Crystal  System  Method  Remark  IR intensity per cell from the dynamic dipole normal to the surface [km/mol]
amorphous SiO2 with 4.1 OH/nm²  band of the antisymmetric Si-O stretch of OH bonded to Si (mixed with the bend of OH bonded to Si; one mode per cell) at the reacting site before the step O-H* + SiMe3Cl → O-SiMe3* + HCl, supercell cross-section 1.5 nm²  DFT-PBEsol  not checked against measurements; one small patch, and a learned potential made the glass  22